DFT results

compound & functional & remark & core-level Ti 2p3/2 binding energy (interior line, in the bulk, from the Fermi level, calibrated to one measured line) [eV] \\
\hline
TiN(111) with a complete NH monolayer at the would-be N positions & PBEsol ΔSCF on r²SCAN+rVV10 geometries & its lab check passed, but had no case like this; an idealized termination; its calibration, in a metal, may not carry over & 454.76 \\